In experiments on Cu3Sn (ε), the formation enthalpy is -31 kJ/mol (298 K). According to r2SCAN meta-GGA, cubic Cu3Sn (Pm-3m, #221) has a ΔHf of 0.07 eV atom⁻¹.

At the r2SCAN+rVV10 level, triclinic ordered Te3BrCl (P-1, #2) shows a ΔHf of -0.29 eV atom⁻¹.